Computed values

| crystal | symmetry | case | theory | result |
|---|---|---|---|---|
| HfZr2Co3 | P-3m1 | - | r²SCAN+rVV10 | density of states within about 0.4 eV of the Fermi level 0.526 states/eV per atom; spin polarisation near the Fermi level 59.14 %; largest spin moment on one atom 1.468 μB |
| A15 AuTa3 | - | vanadium replacing gold, 12.5% V-doped | hybrid DFT (HSE06) | density of states within about 0.4 eV of the Fermi level 0.773 states/eV per atom |
| CsAgCl3 | I4/mmm | Ba substituting for Cs, 1 in 6 | DFT (r2SCAN) | density of states within about 0.4 eV of the Fermi level 0.255 states/eV per atom |
| θ-Al2Cu | I4/mcm | Ni substituting for Al, 25% Ni | DFT-LDA | density of states within about 0.4 eV of the Fermi level 0.406 states/eV per atom |
| Al4NiPtIr2 | P4mm | zinc replacing iridium (8-fold site), site fraction 1/8 | r²SCAN+rVV10 | density of states within about 0.4 eV of the Fermi level 0.287 states/eV per atom |
| Ga3Ba4Ge | Pmm2 | neutral missing gallium atom (site 1 of 3), supercell of 32 atoms | r²SCAN+D3(BJ) | density of states within about 0.4 eV of the Fermi level 0.779 states/eV per atom |
| FeBi2 | I4/mcm | - | DFT (PBEsol) | density of states within about 0.4 eV of the Fermi level 0.947 states/eV per atom; spin polarisation near the Fermi level -57.78 %; largest spin moment on one atom 2.475 μB |
| RuCoCr6 | Pm-3 | - | r²SCAN-L | density of states within about 0.4 eV of the Fermi level 1.350 states/eV per atom |
| Zr4C2TeSe | P-6m2 | Ti substituting for Zr (site 1 of 2), 1 in 16 | HISS | density of states within about 0.4 eV of the Fermi level 0.195 states/eV per atom |
| Ga3AuPd2Mg3 | P-62m | copper replacing magnesium, site fraction 1/9 | HSE03 | density of states within about 0.4 eV of the Fermi level 0.284 states/eV per atom |
| Ta3Si5C8 | P3m1 | niobium replacing tantalum (site 1 of 3), 16.7% Nb-doped | AM05 | density of states within about 0.4 eV of the Fermi level 0.320 states/eV per atom |
| full-Heusler AlCo2Mn | - | iron replacing cobalt, site fraction 1/16 | DFT (r2SCAN) | density of states within about 0.4 eV of the Fermi level 0.625 states/eV per atom; spin polarisation near the Fermi level 14.95 %; net spin moment of the cell 36.64 μB; largest spin moment on one atom 2.916 μB |
| Zr2Hf3CN4 | R3m | neutral missing hafnium atom (site 2 of 3), supercell of 30 atoms | hybrid DFT (HSE06) | density of states within about 0.4 eV of the Fermi level 0.200 states/eV per atom |
| Ni2FeNb | I4/mmm | zirconium replacing niobium, site fraction 1/9 | r²SCAN+rVV10 | density of states within about 0.4 eV of the Fermi level 0.632 states/eV per atom; spin polarisation near the Fermi level -40.66 %; net spin moment of the cell 20.31 μB; largest spin moment on one atom 2.547 μB |
| SnNbK2O6 | Fm-3m | neutral niobium on the tin site, supercell of 40 atoms | hybrid DFT (HSE06) | density of states within about 0.4 eV of the Fermi level 0.353 states/eV per atom |
| NiTb2As2 | P6_3/mmc | copper replacing nickel, site fraction 1/6 | DFT (PBEsol) | density of states within about 0.4 eV of the Fermi level 2.607 states/eV per atom; spin polarisation near the Fermi level -88.61 %; net spin moment of the cell 71.93 μB; largest spin moment on one atom 5.885 μB |